Calculated properties

r²SCAN+rVV10 predicts that an extra Se atom on the surface of free-standing puckered monolayer GeSe (remark: not checked against measurements) has a formation energy for q = 0 with μ_Se = E(bulk Se) of 0.22 eV, a formation energy of the neutral defect under Ge-rich conditions of 0.39 eV and a formation energy of the neutral defect under Se-rich conditions of 0.22 eV.

DFT-HSE06 predicts that N on W's site in free-standing monolayer WSi2N4 (remark: not checked against measurements) has a formation energy when neutral (from N2 gas and bcc W) of 10.61 eV.

DFT-HSE06 predicts that free-standing InSe monolayer with Cl at the Se site (remark: depends on the cell's size; not checked against measurements) has a neutral defect formation energy referenced to Cl₂ gas and solid Se of 0.82 eV.

DFT-HSE06 predicts that Ta on Mo's site beside O on S's site in free-standing monolayer 2H-MoS2 (remark: not checked against measurements) has a formation energy when neutral (from bcc Ta, O2 gas, bcc Mo and α-S) of -1.73 eV.

rev-vdW-DF2 gives Cr_W + H adatom pair in a suspended 2H-WSe₂ monolayer (remark: the same atoms are lower as another defect; its spin or shape changed in this method; a lower bound, as the guest's own compounds aren't counted; not checked against measurements) a formation energy of the neutral defect in the W-rich limit, with Cr and H chemical potentials taken from bcc Cr and gaseous H₂ of 1.66 eV and a formation energy of the neutral defect in the Se-rich limit, with Cr and H chemical potentials taken from bcc Cr and gaseous H₂ of 0.18 eV.

r²SCAN+rVV10 gives N on Se's site beside a vacancy of Se across the layer in free-standing monolayer 2H-MoSe₂ (remark: a lower bound, as the guest's own compounds aren't counted; not checked against measurements) an E^f(q = 0) at the Mo-rich limit, N chemical potential set by gaseous N₂ of 1.20 eV and an E^f(q = 0) at the Se-rich limit, N chemical potential set by gaseous N₂ of 3.25 eV.

r²SCAN+rVV10 predicts that a vacancy of W beside an adatom of H in free-standing monolayer 2H-WS2 (remark: not checked against measurements) has a formation energy when neutral (from H2 gas and bcc W) of 6.30 eV.

DFT-HSE06 gives free-standing phosphorene monolayer with Se at one P site (remark: not checked against measurements) a formation energy when neutral (from solid Se and black P) of 1.06 eV and a formation energy when neutral (with P from the monolayer itself and the rest from the elements) of 1.07 eV.

DFT-HSE06 predicts that free-standing ML GaS containing one (OH)_S center (remark: not checked against measurements) has a formation energy when neutral (from O2 gas, H2 gas and α-S) of -0.07 eV.

rev-vdW-DF2 gives an extra S atom on the surface of free-standing puckered monolayer SnS (remark: not checked against measurements) a ΔHf for q = 0 with α-S as the reservoir of 0.50 eV, a formation energy of the neutral defect under Sn-rich conditions of 1.34 eV and a formation energy of the neutral defect under S-rich conditions of 0.50 eV.

r²SCAN+rVV10 predicts that Mn-for-Zr substitution in a freestanding 1T-phase ZrS₂ monolayer (remark: a lower bound, as the guest's own compounds aren't counted; not checked against measurements) has a Zr-rich formation energy for charge state q = 0, with manganese supplied from α-Mn of 3.56 eV and a S-rich formation energy for charge state q = 0, with manganese supplied from α-Mn of -1.63 eV.

r²SCAN+rVV10 gives a vacancy of Pt beside a vacancy of Se in free-standing monolayer 1T-PtSe2 (remark: depends on the cell's size; not checked against measurements) a formation energy when neutral (from fcc Pt and solid Se) of 4.56 eV, a formation energy of the neutral defect under Pt-rich conditions of 4.03 eV and a formation energy of the neutral defect under Se-rich conditions of 3.50 eV.

r²SCAN+rVV10 predicts that C on Se's site in free-standing monolayer MoSSe (Janus 2H) (remark: not checked against measurements) has a formation energy when neutral (from graphite and solid Se) of 3.23 eV.

rev-vdW-DF2 gives vanadium on B's site in free-standing monolayer h-BN (remark: depends on the cell's size; not checked against measurements) a neutral defect formation energy referenced to bcc V and α-B of 4.83 eV.

DFT-HSE06 gives Te-site Co in free-standing 2H-MoTe₂ single layer (remark: a hybrid suits the metal reservoir poorly; not checked against measurements) a formation energy when neutral (from hcp Co and solid Te) of 2.70 eV.

rev-vdW-DF2 gives Hf-for-S substitution in a freestanding 1T-phase HfS₂ monolayer (remark: not checked against measurements) a formation energy when neutral (from hcp Hf and α-S) of 4.86 eV, a formation energy of the neutral defect under Hf-rich conditions of 2.51 eV and a formation energy of the neutral defect under S-rich conditions of 9.58 eV.

r²SCAN+rVV10 predicts that a vacancy of Te in free-standing monolayer GaTe (remark: not checked against measurements) has a formation energy for q = 0 with μ_Te = E(bulk Te) of 2.58 eV, a formation energy of the neutral defect under Ga-rich conditions of 1.86 eV and a formation energy of the neutral defect under Te-rich conditions of 2.58 eV.

r²SCAN+rVV10 predicts that an adsorbed titanium atom on freestanding single-layer arsenene (β phase) (remark: depends on the cell's size; not checked against measurements) has a charge-neutral formation energy, hcp Ti reference of 0.99 eV.

r²SCAN+rVV10 gives an adatom of F on free-standing monolayer GaSe (remark: the same atoms are lower as another defect; not checked against measurements) an uncharged-defect formation energy (μ from F₂ gas) of -1.51 eV.

rev-vdW-DF2 gives an adatom of Se on the Se face on free-standing monolayer WSSe (Janus 2H) (remark: not checked against measurements) a formation energy for q = 0 with μ_Se = E(bulk Se) of 1.46 eV.

DFT-HSE06 gives Bi on Cl's site in free-standing monolayer BiOCl (remark: not checked against measurements) a formation energy when neutral (from solid Bi and Cl2 gas) of 4.01 eV.

r²SCAN+rVV10 predicts that Ta-for-Hf substitution in a freestanding 1T-phase HfSe₂ monolayer (remark: not checked against measurements) has a formation energy when neutral (from bcc Ta and hcp Hf) of 2.40 eV.

rev-vdW-DF2 gives Ir on Pd's site in free-standing monolayer PdSe2 (pentagonal) (remark: not checked against measurements) a formation energy when neutral (from fcc Ir and fcc Pd) of 1.46 eV.

DFT-HSE06 gives a vacancy on an inner site of S in free-standing monolayer TiS3 (remark: depends on the cell's size; the same atoms are lower as another defect; not checked against measurements) a ΔHf for q = 0 with α-S as the reservoir of 2.70 eV, a formation energy of the neutral defect under Ti-rich conditions of 1.20 eV and a formation energy of the neutral defect under S-rich conditions of 2.70 eV.